Computed values

* TiRuO4 (Cmmm), (010) surface, 6.7 Å film: DFT-PBE average nearest-neighbor distance 1.890 Å, separation of the film's two opposite outermost atomic planes 6.064 Å, shortest interatomic contact 1.824 Å
* ZrHfBa₈O₁₂ (No. 148): SevenNet-0 (machine-learned potential) enthalpy of formation -2.9 eV per atom